Simulation summary

compound  symmetry  case  method  remark  binding energy to the dislocation in charge state 0 (positive = attractive) [eV]
GaAs  F-43m, no. 216  Zn_i at the As core of the Lomer edge dislocation, Burgers vector 1/2⟨110⟩, line along ⟨110⟩, glide plane (001), core structure: 5/7 ring, one defect per 16.0 Å of line  r²SCAN  this method missed its lab check in Si; may be much too strong, as the cell's other dislocations add to the shear; the crystal between the cell's cores is strongly sheared  1.41